Calculated properties

r²SCAN+rVV10 gives AgCuInGaTe4 (space group I-4) a square root of the c-axis mean-square displacement (MSD) of Ga at 298 K of 0.113 Å, a 298 K rms displacement ⟨u_⊥c²⟩^(1/2) of gallium atoms of 0.120 Å, a square root of the c-axis mean-square displacement (MSD) of Te at 298 K of 0.119 Å and a 298 K rms displacement ⟨u_⊥c²⟩^(1/2) of tellurium atoms of 0.116 Å.
r²SCAN+rVV10 predicts that Ba2ZnSb2 (space group Cmc21) has an rms vibrational amplitude of Sb in the a direction at 298 K of 0.097 Å, a √⟨u_b²⟩ of Sb at 298 K of 0.108 Å and a square root of the c-axis mean-square displacement (MSD) of Sb at 298 K of 0.120 Å.
DFT (r2SCAN) predicts that BaMg2Si2O7 (space group C2/c) has an rms vibrational amplitude of Ba in the a direction at 298 K of 0.106 Å, a √⟨u_b²⟩ of Ba at 298 K of 0.095 Å, a square root of the c-axis mean-square displacement (MSD) of Ba at 298 K of 0.084 Å, an rms vibrational amplitude of Mg in the a direction at 298 K of 0.102 Å, a √⟨u_b²⟩ of Mg at 298 K of 0.085 Å and a square root of the c-axis mean-square displacement (MSD) of Mg at 298 K of 0.081 Å.
DFT (r2SCAN) predicts that HoMoB4 (space group Pbam) has an rms vibrational amplitude of Ho in the a direction at 298 K of 0.053 Å, a √⟨u_b²⟩ of Ho at 298 K of 0.053 Å, a square root of the c-axis mean-square displacement (MSD) of Ho at 298 K of 0.051 Å, an rms vibrational amplitude of Mo in the a direction at 298 K of 0.043 Å, a √⟨u_b²⟩ of Mo at 298 K of 0.042 Å and a square root of the c-axis mean-square displacement (MSD) of Mo at 298 K of 0.044 Å.